Formula, Space group, Case, Method, Remark, Result
monoclinic Al2 Ti5, "C2/m, No. 12", under 3 GPa pressure, EAM (force field), doubtful: it relaxed to a cell whose proportions differ from the given one's by over 8%, lowest optical phonon frequency at Γ (imaginary shown as negative) 151.5 1/cm
AlBNP, Pmc21, -1.5% biaxial strain in the (100) plane, HSE06 hybrid DFT, -, "calculated direct gap E_g,dir 1.747 eV"
monoclinic O8 Si1 Sn3, "C2/m, No. 12", -, rigid-ion Morse (force field), -, V/N 11.0 A^3/atom
cubic Ni1 Si1 Ta1, "F-43m, No. 216", -, DFT (PBEsol), -, ΔE_f -0.38 eV atom⁻¹
Ni4Zn3Al, I4/mmm, at 7.5 GPa, HSE03, -, V/N 11.3 A^3/atom
tetragonal Al1 Mn1 Si1, "I4mm, No. 107", -, r2SCAN meta-GGA, -, incompressibility 188 GPa
chalcostibite CuSbS2, -, -2.4% isotropic strain within the (001) plane, r2SCAN meta-GGA, -, lowest optical phonon frequency at Γ (imaginary shown as negative) 34.08 1/cm
Nb2Co3Rh3, Fmmm, -, PET-OMat-S (machine-learned potential), -, "G_H 129.9 GPa; VRH-averaged elastic modulus E 324.8 GPa; highest Γ-point phonon frequency of the simulation cell 255.5 1/cm; energy of mixing ΔE_mix (reference states: NbRh3 and NbCo3, both in space group Pm-3m) 22.06 meV per atom; ν_H 0.250; speed of sound (longitudinal, polycrystalline) 6.166 km/s"